DFT results

## Pb4CGe3 [P3m1]
r²SCAN results
D(E) averaged from about 0.2 eV below to about 0.2 eV above E_F: 0.265 states/eV per atom
shear modulus (VRH average): 13.32 GPa
Hill Young's modulus E_H: 35.65 GPa
elastic modulus C11: 66.94 GPa
elastic modulus C12: 31.39 GPa
elastic modulus C13: 17.97 GPa

## PdAgGa₂ [P4/mmm]
WC results
D(E) averaged from about 0.2 eV below to about 0.2 eV above E_F: 0.303 states/eV per atom

## Ta5Pt [C2/m]
rVV10 results
D(E) averaged from about 0.2 eV below to about 0.2 eV above E_F: 0.668 states/eV per atom

## Mn₅Ir [Amm2]
r²SCAN results
D(E) averaged from about 0.2 eV below to about 0.2 eV above E_F: 1.130 states/eV per atom

## TaMoS2Se2, sheet
WC results
D(E) averaged from about 0.2 eV below to about 0.2 eV above E_F: 0.527 states/eV per atom

## MgTaCu₄ [F4̄3m], (001) plane strained biaxially by +0.75%
optB88-vdW results
D(E) averaged from about 0.2 eV below to about 0.2 eV above E_F: 0.726 states/eV per atom

## Hf₂AuAl [I4/mmm]
r²SCAN results
D(E) averaged from about 0.2 eV below to about 0.2 eV above E_F: 0.809 states/eV per atom
⟨v_F⟩: 4.429 10⁵ m/s

## TiFe₂AlO₆ [P4/mmm]
r²SCAN results
D(E) averaged from about 0.2 eV below to about 0.2 eV above E_F: 0.530 states/eV per atom
DOS spin polarization near E_F: 27.69 %
maximum site-projected spin moment: 3.041 Bohr magnetons

## Sc4Ru2NiGa [R-3m]
r²SCAN results
D(E) averaged from about 0.2 eV below to about 0.2 eV above E_F: 0.444 states/eV per atom

## RuIrCu₂Al₂ [Fmm2]
vdW-DF results
D(E) averaged from about 0.2 eV below to about 0.2 eV above E_F: 0.507 states/eV per atom

## ordered TiS₁.₅Te₀.₅ [P3m1]
LDA+SOC results
D(E) averaged from about 0.2 eV below to about 0.2 eV above E_F: 0.365 states/eV per atom

## Co4Ga [I4/m], -3.6% biaxial strain in the (001) plane
r²SCAN results
D(E) averaged from about 0.2 eV below to about 0.2 eV above E_F: 0.646 states/eV per atom
DOS spin polarization near E_F: -53.77 %
maximum site-projected spin moment: 1.748 Bohr magnetons

## Mn₂NiIn₃ [P4/mmm], (110) plane strained biaxially by +3%
PBEsol results
D(E) averaged from about 0.2 eV below to about 0.2 eV above E_F: 0.657 states/eV per atom
DOS spin polarization near E_F: -23.12 %
maximum site-projected spin moment: 3.221 Bohr magnetons
strain energy: 13.21 meV/atom
mean in-plane stress (negative in compression): 4.386 GPa

## CaLaFe4Si4 [P4/mmm], on the lattice of CaLaFe4Ge4
vdW-DF2 results
D(E) averaged from about 0.2 eV below to about 0.2 eV above E_F: 0.895 states/eV per atom

## Mg₂CuAl [P6₃/mmc]
AM05 results
D(E) averaged from about 0.2 eV below to about 0.2 eV above E_F: 0.311 states/eV per atom

## Ni₃Pt₄Cu [P4/mmm], under an applied pressure of 2.5 GPa
PBEsol results
D(E) averaged from about 0.2 eV below to about 0.2 eV above E_F: 1.347 states/eV per atom
DOS spin polarization near E_F: -40.44 %
maximum site-projected spin moment: 0.711 Bohr magnetons

## Cr₈Ni [I4/mmm]
r²SCAN+rVV10 results
D(E) averaged from about 0.2 eV below to about 0.2 eV above E_F: 1.090 states/eV per atom

## Ga2Sb2Se3Te3 [Imm2], on the lattice of Sc2Sb2Se3Te3
OFR2 results
D(E) averaged from about 0.2 eV below to about 0.2 eV above E_F: 0.451 states/eV per atom

## CoCu2Al3 [P4/mmm]
LAK results
D(E) averaged from about 0.2 eV below to about 0.2 eV above E_F: 0.165 states/eV per atom
DOS spin polarization near E_F: 22.29 %
maximum site-projected spin moment: 0.973 Bohr magnetons

## Ni₄AgCuAl₂ [R3̄m]
PBEsol results
D(E) averaged from about 0.2 eV below to about 0.2 eV above E_F: 0.562 states/eV per atom

## Fe2CoB2 [Immm], at 5 GPa
r²SCAN results
D(E) averaged from about 0.2 eV below to about 0.2 eV above E_F: 0.586 states/eV per atom
DOS spin polarization near E_F: -59.97 %
maximum site-projected spin moment: 2.274 Bohr magnetons

## TaW6Co [P4/mmm]
PBEsol results
D(E) averaged from about 0.2 eV below to about 0.2 eV above E_F: 0.698 states/eV per atom
DOS spin polarization near E_F: -17.46 %
shear modulus (VRH average): 115.3 GPa
Hill Young's modulus E_H: 305.5 GPa
elastic modulus C11: 455.7 GPa
elastic modulus C12: 193.9 GPa

## Li₇Cu [Fmmm], cell parameters taken from Au₇Cu
PBEsol results
D(E) averaged from about 0.2 eV below to about 0.2 eV above E_F: 0.437 states/eV per atom

## V₅W₂Cr [I4/mmm]
WC results
D(E) averaged from about 0.2 eV below to about 0.2 eV above E_F: 1.129 states/eV per atom